Calculated properties

Crystal  System  Theory  Remark  Result
7-layer MoS2 with AbA BcB CaC AbA BcB CaC AbA stacking  stacking listed bottom to top, anions in uppercase  r2SCAN+rVV10  not checked against measurements  fraction of the VBM probability density in layer 6 from the bottom 42 %; fraction of the VBM probability density in layer 7 from the bottom 15 %; CBM energy at the K point referenced to the top-surface vacuum level -4.719 eV; fraction of the CBM state localized on layer 1 from the bottom 100 %; fraction of the CBM state localized on layer 2 from the bottom 0.00 %; fraction of the CBM state localized on layer 3 from the bottom 0.00 %
7-layer WSe2 with AbA BcB CaC AbA BcB CaC AbA stacking  stacking listed bottom to top, anions in uppercase  r2SCAN+rVV10  not checked against measurements  fraction of the VBM probability density in layer 6 from the bottom 44 %; fraction of the VBM probability density in layer 7 from the bottom 16 %; E_C − E_vac,top at 0.56 of the Γ→K path -4.027 eV; fraction of the CBM state localized on layer 1 from the bottom 23 %; fraction of the CBM state localized on layer 2 from the bottom 38 %; fraction of the CBM state localized on layer 3 from the bottom 26 %